formula  space group  system  theory  remark  formation energy [eV/atom]  expt.
SnPbMg2Se2Te2  P3m1  1 + 1 superlattice  SG4  -  -0.58  -
TaNb₃Ni₄  I4mm, #107  -  SevenNet-l3i5 (machine-learned potential)  -  -0.20  -
Zr₂TiSnS₂Se₆  Cm, #8  1:1 superlattice  rVV10  -  -1.04  -
Hf₂AuAl  I4/mmm, #139  -  HSE06  doubtful: it includes the strain energy of another functional's geometry  -0.41  -
GeS₂  P4₂/nmc, #137  -  rev-vdW-DF2  -  -0.40  GeS2 (phase not stated): formation enthalpy = -125.4 kJ/mol (298 K)
Ti4MnCr  Cmme  2 + 2 superlattice  r²SCAN  -  0.01  -
HfAg  P4/nmm, #129  -  RPA@r²SCAN  -  -0.09  -
ZrS2  Fm-3m  -  r²SCAN  -  -1.51  ZrS2 (P-3m1): formation enthalpy = -135.3 kcal/mol (298 K)
Pd₂Al  I4/mcm, #140  -  MACE-MPA-0 (machine-learned potential)  -  -0.69  -
HfRuGe  Pnma, #62  -  PBEsol  -  -0.73  -
Mg₅Cd₅Y₂  Pmmm, #47  1:1 superlattice  r²SCAN  -  -0.19  -
Fe2CoNi4W  P4/mmm  1 + 1 superlattice  PET-OMat-S (machine-learned potential)  -  -0.02  -